First-principles data

crystal & case & theory & remark & out-of-plane IR intensity per cell [km/mol] \\
\hline
low-cristobalite SiO$_{2}$(101) (single-silanol coverage: 4.9 nm⁻²) & band of the Si-O stretch of OH bonded to Hf and Si (one mode per cell) at the reacting site after the step O-HfI3* + H2S → O-HfI2(SH)* + HI (earlier: HfI4 binds at O-H and loses I as HI), 1.6 nm² per periodic cell & rev-vdW-DF2 & not checked against measurements; the product may have lower forms & 58 \\